Calculated properties

Task: estimate the r2SCAN+rVV10//rev-vdW-DF2 result for SiCl overlayer on Mo(321) (surface cell area 1.11 nm²).
Answer: adlayer formation energy per adsorbate at 7.2 nm⁻², from SiH4(g), HCl(g) and H2(g) -2.69 eV, adlayer formation energy per adsorbate at 9.0 nm⁻², from SiH4(g), HCl(g) and H2(g) -2.41 eV and adlayer formation energy per adsorbate at 9.9 nm⁻², from SiH4(g), HCl(g) and H2(g) -2.25 eV

Task: estimate the a mean-field microkinetic model on RPBE//rev-vdW-DF2 (worse than guessing on published processes) result for the thermal ALD recipe for Ir on Ir(111) (Ir(Me-amd)(CO)2 pulse, purge, Si2H6 pulse, purge) (doses: 10 Pa for 2 s then 100 Pa for 10 s, with 5 s purges, Me-amd: N,N'-dimethylacetamidinate) (remark: this model missed its lab check; the model has no sink for the precursor's carbon, so any that stays limits growth; unlimited, CVD-like growth from an endless supply of gas, with solid Ir3Si4 favoured; not yet steady).
Answer: net number of Ir atoms deposited per unit area per cycle at 200 °C 0.22 atoms/nm²

Q: What does PBEsol give for P42/nmc-phase ZrO2 whose cation sites are 6.25% Sc and whose anion sites are 3.12% F (unstressed, disorder represented by a single Zr30Sc2O62F2 quasirandom cell) (remark: the same calculation in r2SCAN+rVV10 missed its lab check)?
A: The mean static k value at fixed strain is 52.3, the smallest principal component of the clamped static dielectric tensor is 19.9, the intermediate principal static dielectric constant (strain-clamped) is 64.1 and the maximum principal value of the clamped static dielectric tensor (constant strain) is 73.0.

Q: What does rev-vdW-DF2 give for the band of the bend of OH bonded to two In (one mode per cell) at the reacting site before the step O-H* + HfCl4 → O-HfCl3* + HCl on hydroxylated (111) facet of bixbyite-structured In2O3 with 3.4 bridged OH groups/nm² (cell area 1.8 nm²) (remark: not checked against measurements)?
A: The infrared band strength per cell for out-of-plane polarisation is 0.1 km/mol.

Q: What does r2SCAN with HSE06 band edges + a hydrogenic model with r2SCAN's band mass give for interstitial B in FeSi-type RuSi (P213) (remark: an unsure finite-size correction; a lower state may be missing; spin-orbit coupling matters here, and is left out; a level near a band edge may be too shallow; this method missed its lab check)?
A: The ε(+3/+2) − E_v is 0.64 eV, the E_c − ε(+3/+2) is 0.10 eV, the ε(+2/+1) − E_v is 0.70 eV, the E_c − ε(+2/+1) is 0.05 eV, the ε(+1/0) − E_v is 0.73 eV and the E_c − ε(+1/0) is 0.01 eV.

Q: What does LAK + Boltzmann transport with a constant mean free path give for L10 PdHg (r2SCAN-relaxed structure) (remark: the same calculation in r2SCAN missed its lab check)?
A: The 295 K Hall concentration (unsigned, from the mean Hall coefficient) is 20.4 ×10²² cm⁻³ and the μ_H/λ at 295 K (mean free path λ in nm) is 0.242 cm²/Vs.

Q: What does scalar-relativistic LDA give for an isolated pair of neutral Sc and Co atoms (lowest electronic state found, head-on collision, by centre-of-mass energy) (remark: not checked against measurements)?
A: The distance of closest approach r_0 at E = 1 eV is 1.333 Å, the distance of closest approach r_0 at E = 3 eV is 1.298 Å, the distance of closest approach r_0 at E = 10 eV is 1.212 Å, the distance of closest approach r_0 at E = 30 eV is 1.077 Å, the distance of closest approach r_0 at E = 100 eV is 0.876 Å and the distance of closest approach r_0 at E = 300 eV is 0.688 Å.

Task: estimate the ωB97M-V//ωB97X-D3(BJ) result for TiCl3⁺ formation from gaseous TiFCl3⁺ by neutral loss of F (remark: not checked against measurements).
Answer: dissociation energy D_0 2.99 eV

Task: estimate the ωB97M-V//ωB97X-D3(BJ) result for the dissociative attachment of a free electron to CF3Cl (gas phase, products CF2Cl⁻ and F) (remark: not checked against measurements).
Answer: thermochemical onset at 0 K 3.21 eV

Q: What does r2SCAN+rVV10 give for CH4 adsorbed on α-cristobalite SiO2(101) with 2.4 × 10¹⁴ OSiMe3 and 2.4 × 10¹⁴ OH per cm² (non-dissociative adsorption, θ = 0.61 nm⁻²) (remark: not checked against measurements; one of several forms of this termination)?
A: The adsorption energy, negative when adsorption is favourable is -0.22 eV.

Q: What does r2SCAN give for a-In-Ga-Zn-O (In:Ga:Zn = 2:2:1) containing an H_i defect (H in a hydroxyl, charge state q = +1, hydroxyl O attached to Ga at 1.89 Å and to In at 2.17 Å, next O 1.72 Å from this H) (remark: a learned potential made the glass; this method's wavenumbers just missed their lab check)?
A: The O-H stretching mode frequency (harmonic) is 3145 1/cm, the bond length d(O-H) is 0.994 Å and the Bader atomic charge of H is 0.62 e.

Q: What does transition-state theory on optB88-vdW//r2SCAN+rVV10 give for tetrakis(dimethylamido)molybdenum adsorbed on a full inhibitor layer of butanethiol (bound by BuSH → C4H9* + S* + ½ H2; 2.7 per nm²) on W(110) (clean surface) (1.48 nm² supercell) (remark: not checked against measurements; with estimated vibrations)?
A: The activation energy for molecular desorption from the Arrhenius equation at 250 °C is 1.07 eV, the base-10 logarithm of the rate constant for desorption of the intact molecule in s⁻¹ at 150 °C is 5.9, the base-10 logarithm of the rate constant for desorption of the intact molecule in s⁻¹ at 250 °C is 8.3 and the base-10 logarithm of the rate constant for desorption of the intact molecule in s⁻¹ at 350 °C is 10.0.

Q: What does PBEsol on HSE06 geometries give for a vacancy of O next to a vacancy of Zn in InGaZnO4 (P2/m) (Ga and Zn ordered in rows, charge +1, spin 1/2, on the O site with 2 Ga and 2 Zn at a mean 1.99 Å, about C1 symmetry, nucleus: In with 6 O at 2.12 to 2.23 Å, 2.22 Å from the atom with the most spin) (remark: the isotropic part lacks core polarization)?
A: The isotropic part of the ¹¹⁵In hyperfine interaction is -142 MHz and the b(¹¹⁵In) (A∥ = a + 2b) is 1.97 MHz.

Task: estimate the PBEsol result for randomly distributed N interstitials in Co (P63/mmc) (3.1 for every 100 sites of the host lattice, starting from ferromagnetic order).
Answer: density of states at the Fermi level 0.87 states/(eV atom)

Q: What does HSE06 on r2SCAN geometries give for an O atom (bonded to 3 In and 1 Zn; 3.47 Å from the defect) at interstitial H (charge -1; as H on metal; nearest metals In at 1.9 Å, In at 2.2 Å, In at 2.6 Å, In at 3.2 Å and In at 3.3 Å) in a-InGaZnO (In:Ga:Zn = 10:1:1) (remark: such values missed their lab check; a learned potential made the glass; usually not the lowest form at this charge)?
A: The ¹⁷O NMR quadrupolar coupling parameter C_Q is 3.28 MHz.

Q: What does optB88-vdW on rev-vdW-DF2 geometries give for an ordered monolayer of the carboxylic acid C11H5F17O2 (R-COOH → RCOO* + H*, R = 1H,1H,2H,2H-perfluorodecyl, H* on a surface anion) on anatase-type TiO2 with a clean exposed (101) plane (2.58 molecules per square nanometre, with 1 in the computational cell) (remark: this kind of calculation missed its lab check; such changes were mostly too negative)?
A: The change in work function after coating, taken as the vacuum-level step with band bending neglected is -0.57 eV.

Task: estimate the harmonic transition-state theory on rev-vdW-DF2 result for the reaction RhH(CO)2* → Rh(CO)2* + H* on Rh(111) (remark: this method missed its lab check on barriers).
Answer: log10(k_f/s⁻¹) at 200 °C 11.8, log10(k_f/s⁻¹) at 300 °C 12.1, log10(k_f/s⁻¹) at 400 °C 12.4 and log10 of the reverse rate constant in s⁻¹ at 300 °C, per site at unit coverages 10.9

Q: What does transition-state theory on rev-vdW-DF2//r2SCAN+rVV10 give for the reaction GeH4(g) → GeH3* + H* (dissociative adsorption) at the two atoms of one dimer (bare Si and bare Si) on adsorbate-free Si(001)-(2×1) strained biaxially by −3.0% in the surface plane (2.22 nm² surface cell) (remark: r2SCAN+rVV10 missed its lab check on barriers)?
A: The log₁₀ of the rate of crossing the barrier from the gas, per free site, in s⁻¹, at p = 1 Torr and T = 400 °C is 2.3, the log₁₀ of the rate of crossing the barrier from the gas, per free site, in s⁻¹, at p = 1 Torr and T = 600 °C is 2.5, the log₁₀ of the rate of crossing the barrier from the gas, per free site, in s⁻¹, at p = 1 Torr and T = 800 °C is 2.7, the log₁₀ of the rate of crossing the barrier from the gas, per free site, in s⁻¹, at p = 1 Torr and T = 1000 °C is 2.8, the log k (base 10, s⁻¹) referenced to the adsorbed state, T = 400 °C is 9.1 and the log k (base 10, s⁻¹) referenced to the adsorbed state, T = 600 °C is 9.8.

Task: estimate the PBEsol ΔSCF on r2SCAN+rVV10 geometries result for a surface O atom (bonded to H and 3 Al; donating an H bond to O; 2.9 Å below the surface's top heavy atom) of a-Al2O3 (7.2 OH/nm²) (remark: one small patch, and a learned potential made the glass; the surface is metastable, as it has a lower form).
Answer: O 1s XPS binding energy on the vacuum scale with single-line experimental calibration 537.32 eV and ΔBE(O 1s) vs. the substrate peak 1.28 eV

Task: estimate the rev-vdW-DF2 result for the surface reaction CH3N(C)CH2CNCH2_ads → CH3N(C)CH2CNCH_ads + H_ads on single-crystal Ni(111) (remark: this method missed its lab check).
Answer: reaction barrier measured from the adsorbed reactant 0.54 eV

Q: What does RPBE-D3(0) on r2SCAN+rVV10 geometries give for unsupported defect-free hexagonal BL SiO2 carrying a single neon atom (remark: r2SCAN+rVV10 missed its lab check on the few such cases measured; partly strain, at r2SCAN+rVV10's lattice constant)?
A: The energy of the penetration transition state with respect to the free gas is 0.326 eV, the energy barrier E_b for crossing the membrane from the physisorption well is 0.363 eV and the barrier from the energy minimum inside the pore to the highest point along the translocation pathway is 0.354 eV.

Q: What does PBEsol ΔSCF on r2SCAN+rVV10 geometries give for a C atom (in C5H5; bonded to H and 2 C, and to 2 Ru of the surface) of the adsorbed product of the step RuCp2 → Ru(C5H5)* + C5H5* on bare Ru(0001) slab (adsorbed at an areal density of 0.99/nm²) (remark: its lab check passed, but had no case like this; the product may have lower forms)?
A: The C 1s binding energy (referenced to the Fermi level, calibrated to one measured line) is 284.59 eV.

Q: What does HSE06 on r2SCAN geometries give for an O atom (bonded to 4 Zn; 3.42 Å from the defect) at interstitial H (charge +1; as a hydroxyl; nearest metals Zn at 2.5 Å, Zn at 2.5 Å, Zn at 2.7 Å, Zn at 2.9 Å and Zn at 3.2 Å) in amorphous gallium-zinc oxide (1:2 Ga:Zn) (remark: such values missed their lab check; a learned potential made the glass; includes a lasting rearrangement of the glass)?
A: The ¹⁷O NMR quadrupolar coupling parameter C_Q is 5.21 MHz.

Task: estimate the HSE06 on r2SCAN geometries result for a Zn atom (bonded to 4 O; 3.86 Å from the defect) at an O vacancy (charge +2; the missing O was bonded to 4 Zn; nearest metals Zn at 2.4 Å, Zn at 2.5 Å, Zn at 2.5 Å, Zn at 2.7 Å and Zn at 3.6 Å) in amorphous gallium-zinc oxide (1:5 Ga:Zn) (remark: such values missed their lab check; a learned potential made the glass).
Answer: electric quadrupole interaction constant C_Q(⁶⁷Zn) 23.3 MHz

Q: What does scalar-relativistic r2SCAN give for a two-atom system of uncharged B and Nb in free space (lowest-energy state found, separate α and β spatial orbitals)?
A: The number of excess majority-spin electrons at a distance of 1.2 Å is 2, the number of excess majority-spin electrons at a distance of 1.3 Å is 2, the number of excess majority-spin electrons at a distance of 1.4 Å is 2, the number of excess majority-spin electrons at a distance of 1.5 Å is 2 and the number of excess majority-spin electrons at a distance of 1.6 Å is 2.

Q: What does optB88-vdW//rev-vdW-DF2 give for atomic Ru adsorbed on Al-terminated RuAl(100) precovered with 9.3 Al per nm² (surface cell area 1.07 nm²) (remark: the same calculation in rev-vdW-DF2 missed its lab check on clean surfaces)?
A: The formation energy relative to Ru(s) is -0.33 eV and the change in adsorption energy relative to the clean surface (positive = weaker binding) is -1.70 eV.

Q: What does LAK on r2SCAN geometries give for an O atom (bonded to 1 In and 3 Zn; 3.58 Å from the defect) at interstitial H (charge +1; as a hydroxyl; nearest metals Zn at 2.4 Å, Zn at 2.4 Å, Zn at 2.5 Å, Zn at 2.7 Å and Zn at 2.8 Å) in a-InGaZnO (In:Ga:Zn = 1:1:4) (remark: such values missed their lab check; a learned potential made the glass)?
A: The ¹⁷O NMR quadrupolar coupling parameter C_Q is 2.84 MHz.

Task: estimate the HSE06 ΔSCF on r2SCAN+rVV10 geometries result for an O atom (in OH; bonded to H, and to Si of the surface; donating an H bond to O) of reacted O3 (split into OH (with H from the slab, on Si) and HO2 (with H from the slab, on Si)) on H/4H-SiC(0001) (1 ML, atop Si) (adsorbed at an areal density of 1.02/nm²) (remark: not checked against measurements; other products may be lower).
Answer: O 1s binding energy shift relative to O bonded to O in gas-phase O3 -4.89 eV

Task: estimate the transition-state theory on r2SCAN-D4//PBE0-D3(BJ) result for the gas-phase reaction Li(OiPr) → Li(OH) + propene (remark: not checked against measurements).
Answer: decadic logarithm of k∞ in s⁻¹ at a temperature of 200 °C -12.8, decadic logarithm of k∞ in s⁻¹ at a temperature of 300 °C -8.2 and decadic logarithm of k∞ in s⁻¹ at a temperature of 400 °C -5.0

Task: estimate the PBEsol on r2SCAN geometries result for the midpoint of the slip by 1/3[1-100] on (0001) in a random hcp Ru0.917Ta0.083 alloy (without segregation) (remark: not checked against measurements).
Answer: generalized stacking fault energy (GSFE) 864 mJ/m²

Task: estimate the HSE06 result for C on B's site in BN (F-43m) (charge 0, spin 1/2, about C3v symmetry, nucleus: N with 1 C at 1.46 Å and 3 B at 1.56 to 1.60 Å, 1.46 Å from the atom with the most spin, mean of 3 alike) (remark: this charge is never the stable one).
Answer: ¹⁴N Fermi contact hyperfine constant -4.86 MHz, dipolar hyperfine coupling T of ¹⁴N (A∥ = A_iso + 2T) 0.92 MHz, C_Q(¹⁴N) 2.33 MHz, asymmetry parameter η 0.08, Voronoi spin population of the atom 0.004 electrons and integrated s spin density inside the atomic PAW sphere -0.002 electrons

Q: What does RPBE on rescaled r2SCAN geometries give for the H-P pair (interstitial H and P on Cu's site) in Cu (Fm-3m) (108-site supercell) (remark: not checked against measurements)?
A: The E_b of the most stable configuration found (E_b > 0 for attraction) is 0.005 eV.